DFT results

- wurtzite-kesterite ZnAg2SiS4: r2SCAN meta-GGA ρ_calc 4.36 g/cc, formation energy ΔEcp relative to the most competing phases -15 meV/atom, cohesive energy per atom 3.58 eV/atom; vs measured: density = 4.366 g/cm³ (monoclinic, calculated from X-ray cell)
- MgBeGeSe4 (I-4), temperature: 300, carriers: holes, doping: 19: r2SCAN's bands with HSE06's correction to the gap (with spin-orbit coupling) calculated SOC-corrected band gap 2.55 eV
- BiYTe6 (Amm2): r2SCAN+rVV10, for the best-conducting or the mean polarisation ħω_p of the lowest plasmon (most conductive polarisation or polarisation average) 16.58 eV
- HfGeTe4 (C2/m): r2SCAN+rVV10 E_f -0.45 eV/atom